With optB86b-vdW, we obtain for orthorhombic Ti3C (No. 63) a D(E) averaged from about 0.2 eV below to about 0.2 eV above EF of 0.932 states/eV per atom.

Calculations on orthorhombic La6In2GaGe (No. 22) with r²SCAN yield a D(E) averaged from about 0.2 eV below to about 0.2 eV above EF of 0.663 states/eV per atom.

With PBEsol+SOC, we obtain for MnFePd2 (I4/mmm) (on the lattice of TiFePd2) a D(E) averaged from about 0.2 eV below to about 0.2 eV above EF of 0.932 states/eV per atom, a maximum site-projected spin moment of 3.656 Bohr magnetons and a highest atom-resolved orbital moment mL in absolute value of 0.075 Bohr magnetons.

With GGA-PBEsol, we obtain for orthorhombic PdAu5Zn4 (No. 65) a D(E) averaged from about 0.2 eV below to about 0.2 eV above EF of 0.287 states/eV per atom.

Calculations on tetragonal PdInSb4 (No. 123) (on the lattice of PdAgSb4) with r2SCAN+rVV10 yield a D(E) averaged from about 0.2 eV below to about 0.2 eV above EF of 0.505 states/eV per atom.

Calculations on tetragonal Ta8In (No. 139) with MS-B86bl yield a D(E) averaged from about 0.2 eV below to about 0.2 eV above EF of 0.951 states/eV per atom.

Calculations on orthorhombic Ag2CuAl6 (No. 71) with GGA-PBEsol yield a D(E) averaged from about 0.2 eV below to about 0.2 eV above EF of 0.295 states/eV per atom.

With HSE, we obtain for Al4N2PSb (Amm2) a D(E) averaged from about 0.2 eV below to about 0.2 eV above EF of 0.167 states/eV per atom.

With AM05, we obtain for tetragonal Ag2Cu5 (No. 139) (started as I4/mmm) a D(E) averaged from about 0.2 eV below to about 0.2 eV above EF of 0.296 states/eV per atom.

With r²SCAN, we obtain for hexagonal ordered Mg0.875Cd0.125 (No. 187) (remark: doubtful) a D(E) averaged from about 0.2 eV below to about 0.2 eV above EF of 0.280 states/eV per atom.

Calculations on tetragonal MnAu4Mg3 (No. 139) with PBEsol+SOC yield a D(E) averaged from about 0.2 eV below to about 0.2 eV above EF of 0.338 states/eV per atom, a maximum site-projected spin moment of 3.806 Bohr magnetons and a highest atom-resolved orbital moment mL in absolute value of 0.034 Bohr magnetons.

Calculations on WIrCu (I4mm) with AM05 yield a D(E) averaged from about 0.2 eV below to about 0.2 eV above EF of 0.672 states/eV per atom and an avg. Fermi velocity vF of 2.840 10⁵ m/s.